Calculated properties

compound  system  functional  remark  barrier to diffuse 10 Å from its lowest-energy site [eV]
an extra Fe atom in hydrogenated amorphous silicon nitride (SiN:H) with 20% H  charge 0, mean over cells  r2SCAN+rVV10 on r2SCAN geometries  not checked against measurements; the glass is a bond-switching model; the glass settles at the lowest site, which raises the barrier; a lower path may be missing; the guest binds to a flaw of the glass in some cells  2.67
single Ti interstitial in silicon-rich amorphous SiN:H with 13% H content  total charge +1, sample mean over the set of cells  r2SCAN+rVV10 on r2SCAN geometries  not checked against measurements; the glass is a bond-switching model  3.10
an extra Ti atom in amorphous HfSiO4  charge 0, mean over cells  HSE06 on r2SCAN geometries  not checked against measurements; a learned potential made the glass; charge or spin leaves the guest in some cells  2.23
single interstitial Mo atom in a-Y2Si2O7  total charge 0, sample mean over the set of cells  DD-PBE0 on r2SCAN geometries  not checked against measurements; a learned potential made the glass; a lower path may be missing  3.17